Computed values

crystal & functional & remark & result \\
\hline
Ti2GaC(0001) [P6_3/mmc] grown on Zn3P2(100) [P4_2/nmc] & r2SCAN+rVV10 & this method failed a lab check: work of separation & work of separation 3.61 J/m² \\
NbB(001) [Cmcm] grown on Pr2O2Te(101) [I4/mmm] & r2SCAN+rVV10 & this method failed a lab check: work of separation & work of separation 1.48 J/m² \\
Ag2SiS3(001) [P2_1/c] grown on AlTaO4(010) [Pbcn] & r2SCAN+rVV10 & - & work of separation 0.63 J/m²; shortest distance across 2.30 Å; interface dipole -0.36 eV \\
HfO2(10-1) [P2_1/c] grown on MgCN2(01-12) [R-3m] & r2SCAN+rVV10 & - & work of separation 1.53 J/m²; shortest distance across 1.94 Å; interface dipole 0.73 eV \\
Nb3Au(100) [Pm-3n] grown on NbC(100) [Fm-3m] & r2SCAN+rVV10 & - & work of separation 2.92 J/m²; shortest distance across 2.09 Å; contact potential 0.04 eV \\
Sr(001) on Ti5Si3(10−10) (Mn5Si3 structure) & r2SCAN+rVV10 & - & work of separation 1.73 J/m²; work of adhesion (at most twice the metal's surface energy) 0.84 J/m²; contact angle 0 degrees; spacing 2.20 Å \\
Cs2O(0001) [R-3m] grown on InSe(0001) [P-6m2] & r2SCAN+rVV10 & - & work of separation 0.40 J/m²; shortest distance across 3.95 Å; interface dipole -2.50 eV \\
OsSb2(110) [Pnnm] grown on MoTe2(0001) [P6_3/mmc] & r2SCAN+rVV10 & - & work of separation 0.41 J/m²; shortest distance across 3.50 Å; interface dipole -0.09 eV \\
La(111)–CuAl2-structured Ta2Si(112) interface & r2SCAN+rVV10 & - & work of separation 2.87 J/m²; work of adhesion (at most twice the metal's surface energy) 1.70 J/m²; contact angle 0 degrees; spacing 2.18 Å \\
Ti3InN(111) [Pm-3m] grown on NdB6(111) [Pm-3m] & r2SCAN+rVV10 & - & work of separation 3.71 J/m²; shortest distance across 2.36 Å; contact potential 0.47 eV \\
F-43m ZnSe(100) on Fm-3m BaO(100) & r2SCAN+rVV10 & - & work of separation 1.11 J/m²; shortest distance across 1.94 Å; interface dipole 2.61 eV \\
Pd2Si(10-10) [P-62m] grown on LuNbO4(110) [C2/c] & r2SCAN+rVV10 & this method failed a lab check: work of separation & work of separation 1.04 J/m² \\
Fm-3m Au(111) on Pnma TlAgTe(001) & r2SCAN+rVV10 & this method failed a lab check: work of separation & work of separation 1.14 J/m² \\
Ca2SnO4(101) [Pbam] grown on Ca3AsN(100) [Pnma] & r2SCAN+rVV10 & - & work of separation 1.72 J/m²; shortest distance across 2.08 Å; interface dipole 0.47 eV \\
SrAgP(10-12) [P6_3/mmc] grown on Rb2CaH4(001) [I4/mmm] & r2SCAN+rVV10 & - & work of separation 0.51 J/m²; shortest distance across 1.85 Å; interface dipole 2.28 eV \\
Ba2CaWO6(112) [I4/m] grown on Ba2NF(10-14) [R-3m] & r2SCAN+rVV10 & - & work of separation 1.05 J/m²; shortest distance across 2.56 Å; interface dipole 1.38 eV \\
R-3c AlF3(01-12) on Fm-3m ZrO2(110) & r2SCAN+rVV10 & - & work of separation 0.55 J/m²; shortest distance across 2.23 Å; interface dipole -0.57 eV \\
InSe(0001) [P-6m2] grown on CrGeTe3(0001) [R-3] & r2SCAN+rVV10 & - & work of separation 0.27 J/m²; shortest distance across 3.88 Å; interface dipole 0.04 eV \\
Te(10-10) [P3_121] grown on RbSmO2(0001) [R-3m] & r2SCAN+rVV10 & - & work of separation 0.35 J/m²; shortest distance across 3.67 Å; interface dipole 2.70 eV \\
NiSi2(110) [Fm-3m] grown on Ir2Si(010) [Pnma] & r2SCAN+rVV10 & - & work of separation 3.72 J/m²; shortest distance across 2.34 Å; contact potential -0.52 eV \\
Ga(010)–molybdenum disilicide-structured MoSi2(110) interface & r2SCAN+rVV10 & - & work of separation 2.30 J/m²; work of adhesion (at most twice the metal's surface energy) 2.30 J/m²; spacing 2.21 Å \\
Co2Si(100) [Pnma] grown on YOF(01-12) [R-3m] & r2SCAN+rVV10 & this method failed a lab check: work of separation & work of separation 1.92 J/m² \\
TaO2(110) [P4_2/mnm] grown on MgMoO4(110) [C2/m] & r2SCAN+rVV10 & this method failed a lab check: work of separation & work of separation 0.75 J/m² \\
CuZn(110) on NiSi(111) (MnP structure) & r2SCAN+rVV10 & - & work of separation 2.93 J/m²; work of adhesion (at most twice the metal's surface energy) 2.93 J/m²; contact angle 36 degrees; spacing 1.52 Å \\